[Ni(SO4)2(H2O)4]²⁻(aq), octahedral, triplet, ligand bound by 2 sulfuryl O; ligand, in any protonation state: sulfate; ωB97M-V/SMD//B3LYP-D4 with no outer waters; Wiberg bond order from Ni to the ligand's sulfuryl O 0.18; nickel–water Wiberg bond order (WBO) 0.16